DFT results

We ran r2SCAN+D3(BJ) on hexagonal MoSiC$_{2}$ in #186 (+2% biaxial strain in the (0001) plane) and found that its energy relative to the unstrained cell is 13.35 meV/atom and its mean in-plane stress, positive in tension is 9.087 GPa.
We ran PET-OMat-S (machine-learned potential) on rhombohedral SnSi$_{4}$Ge$_{5}$ in #160 (-1.5% biaxial strain in the (10-10) plane, other dimensions held) and found that its energy relative to the unstrained cell is 5.497 meV/atom and its mean in-plane stress, positive in tension is -2.613 GPa.
We ran PBEsol on monoclinic In$_{3}$GaTe$_{2}$Se$_{2}$ in #5 (+2.25% biaxial strain in the (010) plane) and found that its energy relative to the unstrained cell is 4.930 meV/atom and its mean in-plane stress, positive in tension is 1.246 GPa.
We ran r2SCAN on tetragonal CdZnTe$_{2}$ in #115 (-1.5% uniaxial strain along [100]) and found that its energy relative to the unstrained cell is 1.344 meV/atom and its uniaxial stress, positive in tension is -0.842 GPa.
When rhombohedral Y$_{2}$Sc$_{3}$N$_{5}$ in #166 (-3% biaxial strain in the (0001) plane) is calculated with PBE, the energy relative to the unstrained cell is 31.64 meV/atom and the mean in-plane stress, positive in tension is -13.63 GPa.
When monoclinic Y$_{3}$Sc$_{4}$N$_{7}$ in #8 (-3% biaxial strain in the (001) plane) is calculated with r2SCAN (remark: doubtful), the energy relative to the unstrained cell is 33.75 meV/atom.
When trigonal TaWAl$_{10}$ in #149 (+1.2% uniaxial strain along [11-20]) is calculated with EAM (force field), the energy relative to the unstrained cell is 0.408 meV/atom and the uniaxial stress, positive in tension is 0.665 GPa.
We ran PET-OMat-S (machine-learned potential) on MnP-type PtGe in Pnma (+0.75% biaxial strain in the (001) plane) and found that its energy relative to the unstrained cell is 1.155 meV/atom and its mean in-plane stress, positive in tension is 1.451 GPa.
When orthorhombic ZrSi$_{2}$O$_{6}$ in #21 (+3.6% biaxial strain in the (001) plane, other dimensions held) is calculated with SevenNet-0+D3(BJ) (machine-learned potential), the energy relative to the unstrained cell is 29.83 meV/atom and the mean in-plane stress, positive in tension is 7.330 GPa.
We ran PBEsol on BaSrTi2O6 in P4/mmm (+3% shear strain between [110] and [001]) and found that its energy relative to the unstrained cell is 3.669 meV/atom and its shear stress is 3.319 GPa.
When beta-Sn3N4 in P63/m (+1.5% uniaxial strain along [0001], other dimensions held) is calculated with r2SCAN, the energy relative to the unstrained cell is 3.252 meV/atom and the uniaxial stress, positive in tension is 4.036 GPa.
We ran PBEsol on wurtzite GaN (+0.5% biaxial strain in the (0001) plane) and found that its energy relative to the unstrained cell is 0.704 meV/atom and its mean in-plane stress, positive in tension is 2.109 GPa.
When monoclinic CrMnO$_{4}$ in #11 (+0.8% uniaxial strain along [001]) is calculated with MACE-MPA-0 (machine-learned potential), the energy relative to the unstrained cell is 0.330 meV/atom and the uniaxial stress, positive in tension is 1.192 GPa.
We ran PET-MAD-S 1.6 (machine-learned potential) on hexagonal Mg$_{2}$LaTe$_{3}$F in #187 (+2.4% biaxial strain in the (0001) plane, other dimensions held) and found that its energy relative to the unstrained cell is 13.40 meV/atom and its mean in-plane stress, positive in tension is 3.326 GPa.
We ran PBE on a 2D sheet of InGaSe$_{3}$ (+2% uniaxial strain in its plane, at right angles to a shortest lattice vector) and found that its energy relative to the unstrained cell is 2.131 meV/atom and its uniaxial stress, positive in tension is 1.291 N/m.
We ran PET-OMat-S+D3(BJ) (machine-learned potential) on trigonal WMoS$_{3}$Te in #156 (+2.25% shear strain between [1-100] and [0001]) and found that its energy relative to the unstrained cell is 0.492 meV/atom and its shear stress is 0.358 GPa.
When orthorhombic ZrO$_{2}$ in #60 (+6.75% shear strain between [100] and [001]) is calculated with MACE-MPA-0 (machine-learned potential), the energy relative to the unstrained cell is 18.66 meV/atom and the shear stress is 6.637 GPa.
When monoclinic Sb$_{4}$S$_{3}$Te$_{3}$ in #12 (+1.5% biaxial strain in the (100) plane) is calculated with PBE+D3(BJ), the energy relative to the unstrained cell is 2.923 meV/atom and the mean in-plane stress, positive in tension is 1.109 GPa.
We ran MACE-MPA-0+D3(BJ) (machine-learned potential) on trigonal InGa$_{3}$Te$_{4}$ in #156 (+2% uniaxial strain along [1-100], other dimensions held) and found that its energy relative to the unstrained cell is 2.393 meV/atom and its uniaxial stress, positive in tension is 1.228 GPa.
When a 2D sheet of Cd$_{2}$PCl (+1.6% uniaxial strain in its plane, at right angles to a shortest lattice vector) is calculated with PET-MAD-S 1.6+D3(BJ) (machine-learned potential), the energy relative to the unstrained cell is 0.878 meV/atom and the uniaxial stress, positive in tension is 0.484 N/m.
We ran PET-OMat-S (machine-learned potential) on monoclinic Tl$_{2}$BiSbTe$_{4}$ in #12 (+1.5% uniaxial strain along [100]) and found that its energy relative to the unstrained cell is 0.525 meV/atom and its uniaxial stress, positive in tension is 0.327 GPa.
We ran SevenNet-0 (machine-learned potential) on monoclinic La$_{2}$GaAlO$_{6}$ in #12 (-1% biaxial strain in the (001) plane) and found that its energy relative to the unstrained cell is 2.307 meV/atom and its mean in-plane stress, positive in tension is -3.208 GPa.
We ran PBE on pyrite-type MgTe$_{2}$ (+1.5% biaxial strain in the (111) plane) and found that its energy relative to the unstrained cell is 3.066 meV/atom and its mean in-plane stress, positive in tension is 1.078 GPa.
When monoclinic Al$_{2}$ScInN$_{4}$ in #10 (+2.4% uniaxial strain along [001], other dimensions held) is calculated with SevenNet-l3i5+D3(BJ) (machine-learned potential), the energy relative to the unstrained cell is 7.577 meV/atom and the uniaxial stress, positive in tension is 9.904 GPa.